First-principles data

formula  symmetry  case  method  remark  result
beta-Ga2O3  C2/m  point defect Ba_Ga, 4i Wyckoff site, 4 O neighbours, mean distance 1.85 Å  HSE06  the host's gap may be too narrow; not checked against measurements  (2+/−) CTL above the VBM 1.65 eV; (2+/−) CTL below the CBM 2.57 eV
3R-MoS2  -  point defect Sn_S, site 3a, first coordination shell 3 × Mo, average site–Mo distance 2.40 Å  r²SCAN+rVV10 with HSE06 band edges  -  (+/0) CTL above the VBM 0.13 eV; (+/0) CTL below the CBM 1.29 eV; (0/−) CTL above the VBM 0.61 eV; (0/−) CTL below the CBM 0.82 eV; (−/2−) CTL above the VBM 0.96 eV; (−/2−) CTL below the CBM 0.46 eV
TiPdGe  Pnma  structure optimized with r2SCAN, axes chosen so that c > a > b  r²SCAN + spin-orbit coupling + Boltzmann transport with a constant mean free path  the same calculation in r2SCAN missed its lab check; its Fermi surface is small, so slight doping could change this greatly  ordinary Hall effect (OHE) coefficient in a weak a-axis magnetic field at 295 K (negative for electrons) -27.4 ×10⁻¹⁰ m³/C; ordinary Hall effect (OHE) coefficient in a weak b-axis magnetic field at 295 K (negative for electrons) 107 ×10⁻¹⁰ m³/C; initial slope dρ_H/dB of the ordinary Hall resistivity at 295 K for B ∥ c (negative if electron-like) 51.5 ×10⁻¹⁰ m³/C; low-field ordinary Hall constant at 295 K, averaged over field directions (positive if hole-like) 43.8 ×10⁻¹⁰ m³/C
BCl3 adsorbed on amorphous HfO2 with 6.7 F per nm²  -  coverage 0.84 per nm², intact  r²SCAN+rVV10  one small patch, and a learned potential made the glass; the surface is metastable, as it has a lower form  surface deformation energy 0.98 eV; deformation energy of the adsorbate 1.93 eV; interaction energy of adsorbate and substrate frozen in their adsorbed geometries -4.43 eV; ΔEc,nl on adsorption (nonlocal dispersion term) -0.47 eV; zero-point vibrational energy difference upon adsorption 0.03 eV; highest normal-mode wavenumber of the adsorbate in the harmonic approximation 944 cm-1
the gas-phase ligand exchange In(CH3)3 + Al(CH3)2Cl → In(CH3)2Cl + Al(CH3)3  -  -  r²SCAN-D4//ωB97X-D3(BJ)  not checked against measurements  molar reaction enthalpy ΔrH at T = 298 K 7.1 kJ mol⁻¹
COS-adsorbed hydroxylated m-ZrO2 (-111) surface, 4.5 bridging OH groups/nm²  -  non-dissociative adsorption, θ = 0.75 nm⁻²  rev-vdW-DF2//r²SCAN+rVV10  not checked against measurements; a bond of the surface opens  ΔE_ads (negative means binding) -0.89 eV
atomic H adsorbed on Si-terminated tetragonal MoSi2(112) precovered with 1.6 N(CH3)2 per nm²  -  1.24 nm² cell  r²SCAN+rVV10//rev-vdW-DF2  the same calculation in rev-vdW-DF2 missed its lab check on clean surfaces  formation energy relative to H2(g) -0.50 eV; change in adsorption energy relative to the clean surface (positive = weaker binding) 0.13 eV
dissociative (e,2e) reaction of gas-phase GeOBr2 leading to atomic Br and rearranged GeOBr⁺  -  -  B2GP-PLYP-D3(BJ)//ωB97X-D3(BJ)  not checked against measurements  thermodynamic threshold (T = 0 K) 11.70 eV
F adsorbed on clean InP(110), coverage 10.9 nm⁻²  -  reaction 1/2 F2(g) → F(surface), A = 1.47 nm² per surface cell  HSE06//r²SCAN+rVV10  r2SCAN+rVV10 missed its lab check on metals; a rebuilt layer, which a real surface needn't reach  mean reaction energy between zero coverage and this coverage -3.37 eV; mean energy of reaction for raising the coverage from 8.2 per nm² to this value -3.48 eV
a free-standing (100) film of 7 cation layers cut from tetragonal (P42/nmc) Hf0.5Zr0.5O2  -  indexed on a 3.6 × 3.6 × 5.2 Å cell, Hf and Zr in alternate planes, bare  r²SCAN+rVV10  this method missed its lab check; the film left that phase as it relaxed, and what it became depends on the search  bulk-referenced out-of-plane strain between cation planes 1 and 2 (labeled from the surface, two-face average) -29.4 %; bulk-referenced out-of-plane strain between cation planes 2 and 3 (labeled from the surface, two-face average) 23.8 %; bulk-referenced out-of-plane strain between cation planes 3 and 4 (labeled from the surface, two-face average) -5.8 %
a bilayer of WSSe (S-W-Se from the bottom) sliding from AbA BcB to AbA CaC stacking  -  sites lettered from the bottom, anions in capitals  LDA  not checked against measurements; the LDA lacks long-range dispersion  interlayer binding energy (in AbA BcB stacking) 12.99 meV/Å²
splitting of chemisorbed SiHF into adsorbed SiF and a hydrogen adatom on Si-terminated NbSi2(10-12)  -  -  optB88-vdW//rev-vdW-DF2  the same calculation in rev-vdW-DF2 missed its lab check; the surface itself rearranges  activation energy from the adsorbed reactant 0.22 eV
hydrogen interstitial in a-InGaZnO4  -  in charge state +1, bonded as H–O(Ga)(In)2 with O–Ga 1.95 Å and O–In 2.24, 2.57 Å, next O 2.18 Å from H  r²SCAN  a learned potential made the glass; this method's wavenumbers just missed their lab check  ω(O-H), harmonic stretch 3692 cm-1; oxygen–hydrogen bond length 0.969 Å; Bader charge of H 0.59 e
the gas-phase dissociation Ir(PF3)4⁺ → Ir(PF3)3 + PF3⁺  -  -  ωB97M-V//ωB97X-D3(BJ)  not checked against measurements  energy of dissociation at 0 K 6.18 eV
Ga-Zn-O in the amorphous phase (Ga:Zn at. ratio 1:2)  -  O atom (bonded to 2 Ga and 1 Zn; 3.10 Å from the defect) at an O vacancy holding one H (charge -1; as H on metal; the missing O was bonded to 4 Zn; nearest metals Zn at 1.6 Å, Zn at 1.8 Å, Zn at 1.9 Å, Zn at 2.1 Å and Zn at 2.9 Å)  LAK on r²SCAN geometries  such values missed their lab check; a learned potential made the glass; it may ionize in a larger cell; metals trap two of the electrons, and in HSE06 such forms are almost never as stable as charge +1  ¹⁷O quadrupole coupling constant (C_Q) 3.93 MHz
4H-SiC  -  Cl_C–v_C, h-site C next to h-site C, N↑ − N↓ equivalent to 1 μB with defect charge +2 and 0 μB with defect charge +1, not the ground-state form but a metastable one at charge +2  HISS  such values missed their lab check  vertical transition energy for radiative electron capture, initial charge state +2 1.48 eV; vertical optical transition energy for electron ionization at q = +1 2.65 eV; vertical transition energy for radiative hole capture, initial charge state +1 1.03 eV; vertical photoionization energy for hole emission from charge state +2 2.20 eV
gas-phase reaction e + SiFBrI → SiFBr + I⁺ + 2e  -  -  r²SCAN-D4//ωB97X-D3(BJ)  not checked against measurements  thermodynamic threshold (T = 0 K) 12.03 eV
Hf0.5Zr0.5O2 + 6.25 at.% Al (cation basis), orthorhombic Pbca, antipolar, with 1.56% of O sites empty to balance the dopant charge  -  film constrained in plane to the (111) net of the polar phase, biaxially strained by -3%, own lowest-energy orientation, alloy modeled by one Hf15Zr15Al2O63 SQS  HSE06 on r²SCAN+rVV10 geometries  not checked against measurements  calculated energy band gap (counting any defect levels) 5.11 eV
KNbO3 in its perovskite form  -  (001) film at +2% biaxial strain, space group Amm2, pseudocubic axes a ≤ b, single domain at 0 K and fixed strain  LDA  the same calculation in r2SCAN+rVV10 missed its lab check; the cell is polar, so this may be a frozen ferroelectric's response  lowest principal static k-value 20.9; middle eigenvalue of the static dielectric tensor 31.2; static dielectric constant εs (largest principal component) 78.3
Si  Fd-3m  cleavage on the (100) plane, bulk interplanar distance at the cut d = 1.36 Å  r²SCAN  on a k-mesh that may miss the band edges  calculated band-gap energy at an unrelaxed cleavage opening of 0.15 Å 0.66 eV; calculated band-gap energy at an unrelaxed cleavage opening of 0.3 Å 0.44 eV; calculated band-gap energy at an unrelaxed cleavage opening of 0.45 Å 0.13 eV; calculated band-gap energy at an unrelaxed cleavage opening of 0.6 Å 0.00 eV; calculated band-gap energy at an unrelaxed cleavage opening of 0.8 Å 0.00 eV; calculated band-gap energy at an unrelaxed cleavage opening of 1.05 Å 0.00 eV
an N vacancy near the interface of SiO2 on the polar faces of GaN  -  5.9 Å into the GaN from interface 2, the N face, (000-1), of GaN against SiO2, at a site bonded to 4 Ga  HSE06  one site in one model; this method missed its lab check  thermodynamic charge transition level ε(+1/0) referenced to the GaN valence band maximum 3.03 eV; trap depth below the GaN conduction band edge, +1/0 transition 0.18 eV; +1/0 trap level above the valence band edge of amorphous SiO2 4.11 eV; trap depth below the conduction band of amorphous SiO2, +1/0 transition 3.36 eV; thermodynamic charge transition level ε(0/-1) referenced to the GaN valence band maximum 3.11 eV; trap depth below the GaN conduction band edge, 0/-1 transition 0.11 eV
gas-phase fragmentation of the MoCl(OH)⁻ anion to MoCl⁻ and neutral OH  -  -  ωB97M-V//ωB97X-D3(BJ)  not checked against measurements; a ground state's spin is unsure  energy of dissociation at 0 K 4.35 eV
nitrogen–rhenium neutral-atom pair in isolation  -  lowest state found, referenced to the free atoms  scalar-relativistic CCSD(T)  not checked against measurements; lacks spin-orbit coupling, which matters here  potential energy of interaction with the atoms 0.8 Å apart 134.6 eV; potential energy of interaction with the atoms 0.9 Å apart 75.02 eV; potential energy of interaction with the atoms 1 Å apart 40.86 eV; potential energy of interaction with the atoms 1.1 Å apart 20.93 eV; potential energy of interaction with the atoms 1.2 Å apart 8.882 eV; potential energy of interaction with the atoms 1.3 Å apart 1.640 eV
beta-Si3N4  -  v_Si–O_i, charge +3, spin 1/2, about C1 symmetry, nucleus: Si with 4 N at 1.71 to 1.89 Å, 2.91 Å from the atom with the most spin  DD-PBE0 on HSE06 geometries  -  Voronoi atomic spin population ρ 0.011 electrons
a-Al3O3N  -  one Ar atom, at the bottleneck of one cell, ring of 5 Al, 1 N and 4 O atoms, centered 0.71 Å from the nearest atom of the unperturbed glass, shortest Ar–Al distance 2.36 Å  r²SCAN+rVV10  a learned potential made the glass; bonds of the glass change; one of the path's saddles is unconfirmed, so the barrier may be too low  hop distance over the barrier 4.3 Å; max. net displacement of a matrix atom in the diffusion jump 0.7 Å; energy barrier for that single jump from its higher-energy side at coarser settings 2.30 eV; ΔE‡ for that one hop from the deeper to the shallower site (coarser settings) 3.43 eV
H-covered AlN(0001)-2×2 with N adatoms  -  reaction Mg(C5H5)2(g) + H* → MgC5H5* + C5H6(g) (exchange with a surface group; the molecule's C atom bonds to the surface group's H atom, and the rest of the molecule stays on the surface) at a surface N adatom, 1.00 nm² cell  transition-state theory on ωB97M-V//r²SCAN+rVV10  not checked against measurements; a higher saddle may lie on the way; the products lie above the transition state; the saddle covers only a later part of the step  log10 k (s⁻¹) for barrier crossing from the initial state of the path, 1100 °C 7.8; log10 k (s⁻¹) for barrier crossing from the initial state of the path, 1350 °C 8.6; log10 k (s⁻¹) for barrier crossing from the initial state of the path, 1600 °C 9.1
the gas-phase dissociative ionization e⁻ + TaCl(NMe2) → Ta(NMe2)⁺ + Cl + 2 e⁻  -  -  r²SCAN-D4//ωB97X-D3(BJ)  not checked against measurements; a ground state's spin is unsure  thermodynamic threshold (T = 0 K) 11.55 eV
OH-terminated amorphous Al2O3 (7.2 OH nm⁻²)  -  C atom (bonded to 2 H and O) of intact adsorbed HCHO, coverage 0.90 × 10¹⁴ cm⁻²  r²SCAN+rVV10  one small patch, and a learned potential made the glass; the surface is metastable, as it has a lower form; at best metastable, as a reacted form is lower  r(C-H) 1.10 Å; r(C-O) 1.22 Å; vertical offset Δz from the highest non-H atom of the pre-adsorption surface 0.8 Å
wurtzite ZnO  P63mc  S on O's site next to a vacancy of Zn, charge -2, atom: S with 3 Zn at 2.24 to 2.25 Å, part of the defect  PBEsol ΔSCF on r²SCAN geometries  such values missed their lab check, which had only other elements  S 2p core-level binding energy shift relative to substitutional S on the O site in charge state 0 -1.23 eV
Hf0.5Zr0.5O2 in the polar orthorhombic Pca2_1 phase  -  (101)-oriented film, ε = 0% (biaxial), one Hf16Zr16O64 special quasirandom structure, monodomain, x1 along the long cell axis, x3 along P referenced to fluorite  LDA  not checked against measurements  stiffness matrix element C11 419 GPa; stiffness matrix element C22 407 GPa; stiffness matrix element C33 388 GPa; stiffness matrix element C23 137 GPa; stiffness matrix element C13 133 GPa; stiffness matrix element C12 171 GPa
excess Au atom in non-crystalline Ta75Si25  -  inserted into the largest voids, then relaxed, average over sites  r²SCAN  this method missed its lab check; a learned potential made the glass; single hops understate the barrier to diffusion  migration barrier of the lowest-energy single hop, relative to its starting site 0.81 eV; E_sol(TS) of the lowest-barrier hop, ref. bulk Au 2.35 eV
the aqueous cleavage of the Ge-Si bond of GeF3-SiH3 (a cluster model of SiGe) by HF  -  3 further explicit waters, etchant at 1 mol/L, associative path  ωB97M-V/SMD//B3LYP-D4  this method missed its lab check  relative Gibbs energy of the pre-reactive complex (25 °C, separated reactants as zero) 14.6 kJ mol⁻¹; ΔG‡(TS1) vs. separated reactants (Ge–F formation + H transfer, 25 °C) 17.3 kJ mol⁻¹; ΔG(separated reactants → intermediate adduct) at 25 °C 8.5 kJ mol⁻¹; Gibbs energy of the second transition state relative to the separated reactants (Ge-O forms, Ge-Si breaks and H transfer, 25 °C) 180.7 kJ/mol; Gibbs energy ΔG of the post-reactive complex relative to the reactants at infinite separation (25 °C) -22.8 kJ mol⁻¹